Calculated properties

YScTe3 (space group Pnma) / r2SCAN+rVV10 / magnetic moment 0.0 μB per atom
PtO2 (space group P-31m) / r2SCAN / magnetic moment 0.0 μB per atom
In2RuO6 (space group I-42m) / r2SCAN / magnetic moment 0.0 μB per atom
CaF2 (space group P6/mmm) / r2SCAN / magnetic moment 0.0 μB per atom
ThPaZr2Sb2 (space group I4mm) / r2SCAN / magnetic moment 0.0 μB per atom
BaS3 (space group P-421m) / HSEsol / magnetic moment 0.0 μB per atom
WFe5P3 (space group Amm2) / r2SCAN / magnetic moment 1.3 μB per atom
HfZnSi2 (space group P4/nmm) / r2SCAN / magnetic moment 0.0 μB per atom
rock-salt LaSb / r2SCAN+rVV10 / magnetic moment 0.0 μB per atom
Cu2Cd2O5 (space group P2/c) / r2SCAN / magnetic moment 0.0 μB per atom
Nb2Cu2B (space group P21/m) / r2SCAN / magnetic moment 0.0 μB per atom
Ge3TaSb23Se43 (space group R3) / r2SCAN+rVV10 / magnetic moment 0.0 μB per atom
ErFeZn2 (space group P4/nmm) / r2SCAN (remark: 4f moments left out) / magnetic moment 0.5 μB per atom
Fe3CoN (space group Pm-3m) / r2SCAN / magnetic moment 2.0 μB per atom
Sr2TiSiO6 (space group P21) / r2SCAN / magnetic moment 0.0 μB per atom
Ca3Ru (space group R-3m) / r2SCAN (remark: the magnetic order is undecided) / magnetic moment 0.0 μB per atom
Sr6Ge (space group P-3m1) / r2SCAN / magnetic moment 0.0 μB per atom
ScIn5S4 (space group C2/m) / r2SCAN+rVV10 / magnetic moment 0.0 μB per atom
Ge3As2Se3 (space group C2) / r2SCAN+rVV10 / magnetic moment 0.0 μB per atom
Co3Ga2 (space group I4/mmm) / r2SCAN+rVV10 (remark: the magnetic order is undecided) / magnetic moment 0.6 μB per atom
BN (space group Amm2) / r2SCAN / magnetic moment 0.0 μB per atom
VNi3P3 (space group P63/mcm) / r2SCAN+rVV10 / magnetic moment 0.0 μB per atom
Pt2ZrSe4 (space group P-3m1) / r2SCAN+rVV10 / magnetic moment 0.0 μB per atom
Nb3NiSi2 (space group Pnma) / r2SCAN / magnetic moment 0.0 μB per atom